DFT results

According to WC, a (010) slab of TaVH (#8) (4.8-Å-thick slab) (remark: doubtful: it includes the strain energy of another functional's geometry) has a surface energy of 2.99 J/m².
According to EAM (force field), the (010) surface of NiAl3 (C2/m) (4.2 Å film) has a surface energy of 1.43 J/m².
According to PBEsol+D3, a (100) slab of Mg5Se2Te3 (#12) (13.7-Å-thick slab) (remark: doubtful: it includes the strain energy of another functional's geometry) has a surface energy of 0.65 J/m².
At the PET-OMAD-S+D3(BJ) (machine-learned potential) level, a (11-20) slab of Cd2SeTe (#156) (6.6-Å-thick slab) shows a surface energy of 0.47 J/m².
At the vdW-DF-C09 level, a (11-20) slab of CuPt-ordered In2AsSb (8.8-Å-thick slab) (remark: doubtful: it includes the strain energy of another functional's geometry) shows a surface energy of 0.53 J/m².
At the GGA-PBEsol level, a (010) slab of NbMo2 (#69) (9.0-Å-thick slab) shows a surface energy of 2.86 J/m².
At the GGA-PBEsol level, the (11-20) surface of HfZrCN (R3m) (8.1 Å film) shows a surface energy of 3.32 J/m².
According to GGA-PBEsol, a (11-20) slab of CoCu (#187) (12.3-Å-thick slab) has a surface energy of 2.30 J/m².